Computed values

Task: estimate the HSE06 result for Mg2Hf2Zr [I4/mmm].
Answer: calculated VBM–CBM gap 0.00 eV